{"formula": "monoclinic Cs1 K2 Mn1 O8 P2", "sg": "C2/m, monoclinic", "xc": "HSE", "calculated smallest valence-to-conduction band separation at the same k-point [eV]": 3.49}
{"formula": "CaSn2Se3", "sg": "Immm", "xc": "HSE", "calculated smallest valence-to-conduction band separation at the same k-point [eV]": 0.97, "calculated band gap with SOC [eV]": 0.71, "calculated minimum direct band gap with spin-orbit coupling [eV]": 0.82}